When a (010)-oriented surface of Na₂TlAs in P2₁/m, No. 11 (11.3 Å thick) is calculated with DFT (PBEsol), the VBM depth below vacuum is 3.40 eV.

When B-site Si (SiB) in AgBO₂ in C2/m, No. 12 (substituted fraction x = 1/8) is calculated with DFT (r2SCAN), the cell length a is 10.09 Å, the b lattice parameter is 4.109 Å, the c lattice constant is 5.248 Å, the ⟨d_NN⟩ (dopant site, 4-fold coordination) is 1.630 Å and the per-atom volume change ΔV/V_0 is 5.122 %.

We ran HISS+SOC on WTiO₄ in P2₁, No. 4 and found that its computed bandgap is 0.48 eV.

When a neutral S-site vacancy (VS) (site 2 of 3) in Ti₃InS₆ in P3̄m1, No. 164 (30-atom host supercell, chemical potentials taken from the elemental phases) is calculated with r2SCAN+rVV10, the formation enthalpy is 2.57 eV.

We ran PET-MAD-S 1.6 (machine-learned potential) on a (100)-oriented surface of Al₄Si in I4/m, No. 87 (12.5 Å thick) and found that its surface energy γ is 0.98 J m⁻².

We ran BLYP on Te substituting for P in MgGeP2 in I-42d (1 in 16) (remark: doubtful: it includes the strain energy of another functional's geometry) and found that its ΔE_sub is 1.06 eV.

We ran DFT (PBEsol) on Rh-site Pt (PtRh) (site 2 of 5) in CrFeRh₁₄ in P4/mmm, No. 123 (substituted fraction x = 1/28) and found that its ΔE_sub is -0.22 eV.

We ran DFT-LDA on Y2TiMnGa2B in Cm (remark: doubtful: it includes the strain energy of another functional's geometry) and found that its alloy formation enthalpy from the C2/m parent compounds Y₂Mn₂Ga₂B and Y₂Ti₂Ga₂B is 55.57 meV atom⁻¹.